DFT results

When K4La3CeS8 [R-3m] is calculated with r2SCAN+rVV10, the m(Ce) is 0.99 Bohr magnetons.
When KLiIrCl₆ [P3̄1c] is calculated with r2SCAN+rVV10, the m(Ir) is 0.53 Bohr magnetons.
We ran r2SCAN+rVV10 on C₂₆H₃₀N₂NiO₄P₂S₄ [P1̄] and found that its m(N) is 0.03 Bohr magnetons and its m(Ni) is 1.49 Bohr magnetons.
We ran r2SCAN+U on Rb₄La₃CeO₈ [R3̄m] and found that its m(Ce) is 0.93 Bohr magnetons.
We ran r2SCAN on V₅W₄Mn [P4/mmm] and found that its m(Mn) is 2.79 Bohr magnetons.
When TlBaPuCl6 [P-31c] is calculated with r2SCAN+rVV10, the m(Pu) is 4.71 Bohr magnetons.
When Fe₂RhO₆ [P4₂/mnm] is calculated with r2SCAN+U, the m(Fe) is 3.69 Bohr magnetons and the m(Rh) is -0.73 Bohr magnetons.
When KCaCu₂Cl₆ [P1̄] is calculated with r2SCAN+U+rVV10, the m(Cu) is 0.33 Bohr magnetons.
We ran r2SCAN on Sr2ZnPtO6 [R-3] and found that its m(Pt) is 0.59 Bohr magnetons and its m(O) is 0.19 Bohr magnetons.
We ran r2SCAN on CsLiAmO₃ [Cmcm] and found that its m(Am) is 4.77 Bohr magnetons.
When Co2Mn3Cr(PO4)6 [P1] is calculated with r2SCAN+U, the m(Cr) is -2.38 Bohr magnetons.
We ran r2SCAN on Eu2Mo3O12 [C2/c] and found that its m(Eu) is 5.96 Bohr magnetons.
We ran r2SCAN+rVV10 on Cs2AgPuBr6 [P-3m1] and found that its m(Pu) is 4.78 Bohr magnetons.
When MnPtGeO₆ [P3̄1c] is calculated with r2SCAN+U, the m(Mn) is 2.77 Bohr magnetons and the m(Pt) is -0.03 Bohr magnetons.
When Y₄CoAu₃ [P4/mmm] is calculated with r2SCAN, the m(Co) is 1.62 Bohr magnetons.
When MnCoAs2 [P-3m1] is calculated with r2SCAN, the m(Mn) is 3.74 Bohr magnetons, the m(Co) is 0.81 Bohr magnetons and the m(As) is -0.12 Bohr magnetons.
We ran r2SCAN+U on Li₂SrNpBr₈ [P1̄] and found that its m(Np) is 2.98 Bohr magnetons.
We ran r2SCAN+rVV10 on Y₆MoSb₂ [P6̄2m] and found that its m(Mo) is -0.60 Bohr magnetons.
We ran r2SCAN on HfCrRuGa [F4̄3m] and found that its m(Hf) is -0.09 Bohr magnetons, its m(Cr) is 3.09 Bohr magnetons, its m(Ru) is -0.04 Bohr magnetons and its m(Ga) is -0.07 Bohr magnetons.
When Zn2Cr2O7 [C2/c] is calculated with r2SCAN+U, the m(Cr) is 0.84 Bohr magnetons.
When SrY₃Ir [P2₁/m] is calculated with r2SCAN, the m(Sr) is 0.10 Bohr magnetons.
When MnCr₂O₈ [P3̄] is calculated with r2SCAN+U+rVV10, the m(Mn) is 2.52 Bohr magnetons and the m(Cr) is 0.04 Bohr magnetons.
We ran r2SCAN on CrFeNi6 [P4/mmm] and found that its m(Cr) is 2.66 Bohr magnetons and its m(Fe) is 3.18 Bohr magnetons.
We ran r2SCAN on Fe₈Ni₂Ge [C2/m] and found that its m(Ni) is 0.83 Bohr magnetons and its m(Ge) is -0.10 Bohr magnetons.
We ran r2SCAN+rVV10 on C₁₂H₁₄CoN₄O₆ [P1̄] and found that its m(Co) is 2.61 Bohr magnetons.
We ran r2SCAN on Sc₂Ni₃IrSn₄ [P4̄m2] and found that its m(Ir) is 0.14 Bohr magnetons.
When LaFe₅P₃ [Cmcm] is calculated with r2SCAN, the m(La) is -0.05 Bohr magnetons.
When Ba2PtRhO6 [C2/m] is calculated with r2SCAN, the m(Pt) is 0.09 Bohr magnetons.
When Cs3AgMn2Br9 [P-3m1] is calculated with r2SCAN+U+rVV10, the m(Ag) is -0.15 Bohr magnetons and the m(Mn) is 4.41 Bohr magnetons.
We ran r2SCAN+rVV10 on Cs₂OsBr₆ [Fm3̄m] and found that its m(Os) is 1.29 Bohr magnetons and its m(Br) is 0.04 Bohr magnetons.
We ran r2SCAN+U on NaNpCl₅ [C2/c] and found that its m(Np) is 2.86 Bohr magnetons.
We ran r2SCAN on K₃PuF₆ [P2₁/c] and found that its m(Pu) is 4.37 Bohr magnetons.